Within r²SCAN+rVV10 shifted to the HSE06 gap, SeS (space group C2) is found to have a calculated absorption onset energy minus bandgap of 0.08 eV, an absorption threshold for vertical transitions at α = 10 μm⁻¹ of 2.63 eV, a direct absorption coefficient at 589 nm of 0.00 per μm and a limiting efficiency of a 0.5-micrometre-thick solar cell based on the direct absorption spectrum of 12.3 %.
Within r²SCAN+rVV10 shifted to the HSE06 gap, CsScTeSe (space group R3m) is found to have a calculated absorption onset energy minus bandgap of 0.61 eV, an absorption threshold for vertical transitions at α = 10 μm⁻¹ of 2.30 eV, a direct absorption coefficient at 589 nm of 0.00 per μm and a limiting efficiency of a 0.5-micrometre-thick solar cell based on the direct absorption spectrum of 12.7 %.
Within r²SCAN+rVV10 shifted to the HSE06 gap, Sc₂CBr₂ (space group R3̄m) is found to have a calculated absorption onset energy minus bandgap of 0.51 eV, an absorption threshold for vertical transitions at α = 10 μm⁻¹ of 2.05 eV, a direct absorption coefficient at 589 nm of 19 per μm and a limiting efficiency of a 0.5-micrometre-thick solar cell based on the direct absorption spectrum of 15.6 %.
Within r²SCAN+rVV10 shifted to the HSE06 gap, C₈H₁₂N₆O₆ (space group P2₁/c) is found to have a calculated absorption onset energy minus bandgap of 0.00 eV, an absorption threshold for vertical transitions at α = 10 μm⁻¹ of 1.52 eV, a direct absorption coefficient at 589 nm of 36 per μm and a limiting efficiency of a 0.5-micrometre-thick solar cell based on the direct absorption spectrum of 31.3 %.
AgVO₃ (space group Cmcm) was studied in r²SCAN shifted to the HSE06 gap, where its calculated absorption onset energy minus bandgap equals 0.41 eV, its absorption threshold for vertical transitions at α = 10 μm⁻¹ equals 3.43 eV, its direct absorption coefficient at 589 nm equals 0.00 per μm and its limiting efficiency of a 0.5-micrometre-thick solar cell based on the direct absorption spectrum equals 6.2 %.
Ba₃CuSb₂O₉ (space group Cmc2₁) was studied in r²SCAN shifted to the HSE06 gap, where its calculated absorption onset energy minus bandgap equals 0.24 eV, its absorption threshold for vertical transitions at α = 10 μm⁻¹ equals 3.27 eV, its direct absorption coefficient at 589 nm equals 0.00 per μm and its limiting efficiency of a 0.5-micrometre-thick solar cell based on the direct absorption spectrum equals 13.7 %.
KTlSe (space group P2₁/m) was studied in r²SCAN+rVV10 shifted to the HSE06 gap, where its calculated absorption onset energy minus bandgap equals 0.24 eV, its absorption threshold for vertical transitions at α = 10 μm⁻¹ equals 2.82 eV, its direct absorption coefficient at 589 nm equals 0.00 per μm and its limiting efficiency of a 0.5-micrometre-thick solar cell based on the direct absorption spectrum equals 15.5 %.
Within r²SCAN shifted to the HSE06 gap, KAgZrS₃ (space group P2₁/m) is found to have a calculated absorption onset energy minus bandgap of 0.68 eV, an absorption threshold for vertical transitions at α = 10 μm⁻¹ of 2.98 eV, a direct absorption coefficient at 589 nm of 0.54 per μm and a limiting efficiency of a 0.5-micrometre-thick solar cell based on the direct absorption spectrum of 14.5 %.